DFT results

crystal  space group  theory  remark  calculated band gap [eV]
hexagonal GaIrSr  P-6m2  DFT-r2SCAN  -  0.00
triclinic La2O9Ti3  P-1  DFT-HSE06  -  4.23
Bi4Nb2O11  P-1  DFT-HSE06  -  3.48
Ce2UAs2N2  C2/m  DFT-r2SCAN  -  0.00
InZrTe  I4/mmm  DFT-r2SCAN  -  0.00
orthorhombic CsHgNaS2  Cmme  DFT-HSE06  -  3.47
trigonal Cr2NiTe6  P-31m  r2SCAN+rVV10  -  0.00
monoclinic Ac2HoRb3Te6  C2/m  DFT-HSE06  4f levels left out  2.37
GaPTeS3  P1  DFT-HSE06  -  2.18
cryolite-type trisodium hexahydroaluminate  -  GW (G0W0 from r2SCAN)  -  5.75
rhombohedral BaNiRh2  R-3m  DFT-HSE06  -  0.00
orthorhombic Ca3S2Te  Immm  DFT-HSE06  -  2.43
monoclinic Mo5O16U  P2  DFT-HSE06  -  1.68
monoclinic Ga2I4InK  P2/m  DFT-HSE06  -  1.89
tetragonal AuGeP2  I-42d  DFT-HSE06  -  0.00
triclinic CaO10Rb2Si4  P-1  DFT-HSE06  -  6.04